Computed values

Formula, Space group, Functional, V/N [A^3/atom]
Nb₂Cr₆Sn, "Immm, no. 71", GGA-PBEsol, 14
ScZrS3, P-6c2, GGA-PBEsol, 21
WSiGe, "P3₂12, no. 153", optB88-vdW, 15
YInS₃, "Cm, no. 8", HSE06+D3, 26
Ca₂Ag, "P6̄2m, no. 189", PET-OMat-S (machine-learned potential), 31
SrPdAgAs₂, "P4/nmm, no. 129", PET-OMat-S (machine-learned potential), 21
Ti₄VMo, "Amm2, no. 38", HISS, 16
MgCd₄S₃Te₂, "Cm, no. 8", r²SCAN, 29
TaNb₂Co₉, "R3̄m, no. 166", GGA-PBEsol, 12
Ag2ZnSiS2Te2, Fmm2, SevenNet-0 (machine-learned potential), 26
Li₂Cd₂Ag, "P4/m, no. 83", r²SCAN, 18
Lu3ScHfN4, Cm, PET-OMat-S (machine-learned potential), 14